Calculated properties

When SbCl3 (space group P-31m) is calculated with LDA, the bulk modulus is 14 GPa.

When CaBaGeS4 (space group P21/m) (-3% uniaxial strain along [100]) is calculated with N12-SX, the computed smallest direct gap is 3.835 eV.

We ran r2SCAN+rVV10 on SiTe2 (space group Pa-3) and found that its density of states within about 0.4 eV of the Fermi level is 0.536 states/eV per atom and its energy relative to the octahedral (1T) structure is 186.4 meV/atom.

When Al6Se3S2 (space group R-3m) is calculated with LDA, the density of states within about 0.4 eV of the Fermi level is 0.262 states/eV per atom.

When C4H21NO6 (space group P21/m) (at 1 GPa) is calculated with rVV10 (remark: without LO-TO splitting), the highest zone-center phonon frequency is 3292 cm-1.

We ran rev-vdW-DF2 on HP1-SiS2 (-3.6% uniaxial strain along [001]) and found that its hole mass (harmonic mean over directions) is 1.233 m_e, its energy relative to the unstrained cell is 4.746 meV/atom and its uniaxial stress, positive in tension is -1.790 GPa.

We ran r2SCAN+rVV10 on Sn3O4 (space group P21/c) and found that its volume is 16.1 Å³/atom.

We ran MACE-MPA-0 (machine-learned potential) on Pd12Pt3Fe (space group P4/mmm) (at 10 GPa) and found that its volume is 14.5 Å³/atom.

We ran PBEsol on SnAgSb (space group F-43m) and found that its lowest optical phonon at the zone centre (negative if imaginary) is 77.53 cm⁻¹.

We ran HSE06 on Ni3PtFe2Mn2 (space group C2/m) and found that its computed band gap is 0.00 eV.

When C20H46N2O2Zn2 (space group P-1) is calculated with mBEEF, the computed smallest direct gap is 4.666 eV.

When AuCu3-type In3Tm is calculated with PBEsol+SOC, the density of states within about 0.2 eV of the Fermi level is 2.468 states/eV per atom, the largest spin moment on one atom is 1.082 μB and the largest orbital moment on one atom, in size is 2.011 μB.